Formula	Space group	Case	Theory	Result
Cs2PdS2	Cmc21	-2.4% biaxial strain in the (100) plane	r²SCAN	strain-induced change in total energy 8.285 meV/atom; average of the two in-plane principal stresses (tension taken as positive) -1.817 GPa
Li2CdSiTe4	I-42m	-2.25% uniaxial strain along [001]	r²SCAN	strain-induced change in total energy 1.247 meV/atom; uniaxial stress (tension positive) -0.526 GPa